crystal, symmetry, case, method, result
MnFeCo2Ni4, Pmm2, -, SevenNet-0 (machine-learned potential), shear modulus (Hill average) 56.13 GPa; Young's modulus (Hill average) 151.1 GPa; Poisson's ratio (Hill average) 0.346; longitudinal speed of sound in a polycrystal 5.272 km/s; transverse speed of sound in a polycrystal 2.556 km/s; elastic Debye temperature 382.2 K
YPd2Al, P63/mmc, -1% biaxial strain in the (0001) plane, WC, calculated band gap 0.00 eV
C3H6N10Te3, #1, under 2 GPa, HSE06+D3(BJ), density of states within about 0.4 eV of the Fermi level 0.086 states/eV per atom
NiSe2 (nickel diselenide), #12, biaxially strained by +1.2% in the (001) plane, PBEsol+DMFT, largest lasting moment of a d shell in the paramagnet 0.195 μB; largest instantaneous moment of a d shell 1.091 μB; mass enhancement of the quasiparticles 1.289